First-principles data

When tetragonal OsBa3O7 [P4/mbm] is calculated with r2SCAN shifted to the HSE06 gap, the calculated onset above band gap is 0.15 eV, the onset of direct absorption at 10 per μm is 1.54 eV, the direct absorption at 589 nm is 12 per μm and the efficiency of an ideal solar cell 0.5 μm thick by direct absorption is 27.2 %.
When orthorhombic TaCr3Ag2S8 [Pmna] is calculated with r2SCAN shifted to the HSE06 gap, the calculated onset above band gap is 0.14 eV, the onset of direct absorption at 10 per μm is 1.69 eV, the direct absorption at 589 nm is 22 per μm and the efficiency of an ideal solar cell 0.5 μm thick by direct absorption is 27.6 %.